Simulation summary

Calculations on Y3Sc2AlN6 [P3m1] with r²SCAN yield a lattice parameter a of 3.290 Å and a lattice parameter c of 16.01 Å.

With rev-vdW-DF2, we obtain for HfSnO3 [R-3] a V/N of 17.2 Å^3/atom.

Calculations on WSiC2 [R3m] with r²SCAN (remark: doubtful: it includes the strain energy of another functional's geometry) yield an enthalpy of formation of 0.25 eV/atom.

With PBE+D3, we obtain for the ZnAlInO4 (11-20) surface [R3m] (film 4.9 angstroms in thickness) an electron affinity (EA) of 4.53 eV.

Calculations on the NiTiSi2 (100) surface [Pmmn] (film 5.8 angstroms in thickness) with GGA-PBE yield an E_vac − EF of 4.67 eV.

With GGA-PBE, we obtain for aurostibite (AuSb2) a density of states N(E) averaged over approximately EF ± 0.4 eV of 0.429 states/eV per atom.

With GGA-PBEsol, we obtain for a neutral Ge vacancy in SnGeO4 [Cmmm] (24-atom cell, from the pure elements) a defect formation energy of 11.65 eV.

With r²SCAN, we obtain for TaNbCN [I-4m2] (remark: doubtful: the cell and its end members may not have kept one structure) an excess enthalpy over a mechanical mixture of P4/mmm Nb2CN and P4/mmm Ta2CN of -7.770 meV per atom.